Simulation summary

compound  case  theory  remark  result
the reaction Ir(EtCp)(chd)* → Ir(cyclo[CH2CHCHCHCHCH])(EtCp)* + H* on Ir(111)  chd: 1,3-cyclohexadiene  harmonic transition-state theory on RPBE//rev-vdW-DF2  -  log10 kb (s⁻¹ per site, unit coverages) at 300 °C -0.3; log10 of the reactive sticking coefficient at 300 °C -10.5
the reaction SiI3OC(CH3)(CHC(CH3)(O))* → SiI2OC(CH3)(CHC(CH3)(O))* + I* on Si-terminated MnP-type RhSi(011) (axes b < a < c)  -  harmonic transition-state theory on rev-vdW-DF2  this method missed its lab check on barriers  log10 kb (s⁻¹ per site, unit coverages) at 300 °C -5.2; log10 of the reactive sticking coefficient at 300 °C 0.0
reaction chain-C6* → CCCCC* + C* on Co/Si-terminated CoSi(100)  chain-C6: a chain of bare carbon atoms  harmonic transition-state theory on RPBE//rev-vdW-DF2  the surface itself rearranges; the barrier may be far too high, as the path may not begin at the reactant's lowest pose  log10 kb (s⁻¹ per site, unit coverages) at 300 °C 9.7
SiH₃OC(CH₃)(CHC(CH₃)(O))* → SiH₂OC(CH₃)(CHC(CH₃)(O))* + H* on Ru(0001)  -  harmonic transition-state theory on optB88-vdW//rev-vdW-DF2  the same calculation in rev-vdW-DF2 missed its lab check on barriers; it probably has a faster way to split; no saddle, as the path falls straight to the products; a reactant or product has no intact minimum  log10 kb (s⁻¹ per site, unit coverages) at 300 °C 12.6
adsorbed Si₂H₆ + adsorbed F → adsorbed SiH₃SiH₂ + adsorbed HF on Ru/Si-terminated CsCl-type RuSi(110)  -  harmonic transition-state theory on optB88-vdW//rev-vdW-DF2  the same calculation in rev-vdW-DF2 missed its lab check on barriers; a bond is so stretched that an adsorbate may be little more than its pieces  log10 kb (s⁻¹ per site, unit coverages) at 300 °C 8.4
reaction MoI₄* + SiCl₃* → MoI₃* + SiCl₃I* on the Si-terminated Mo₃Si(110) surface  -  harmonic transition-state theory on rev-vdW-DF2  this method missed its lab check on barriers; an adsorbed state has a lower form, perhaps behind a barrier; a lower minimum than the products' lies just after the saddle  log10 kb (s⁻¹ per site, unit coverages) at 300 °C 10.8
CH₃CH₂C* → CH₃CHC* + H* on the Sc/Si-terminated ScSi(010) surface (lattice constants c < a < b)  -  harmonic transition-state theory on r2SCAN+rVV10//rev-vdW-DF2  the same calculation in rev-vdW-DF2 missed its lab check on barriers  log10 kb (s⁻¹ per site, unit coverages) at 300 °C 5.4
*MoOI₄ → *MoI₄ + *O on t-MoSi₂(112) (tetragonal phase, Si-terminated)  -  harmonic transition-state theory on r2SCAN+rVV10//rev-vdW-DF2  the same calculation in rev-vdW-DF2 missed its lab check on barriers; an earlier saddle may be higher  log10 kb (s⁻¹ per site, unit coverages) at 300 °C 8.0; log10 of the reactive sticking coefficient at 300 °C 0.0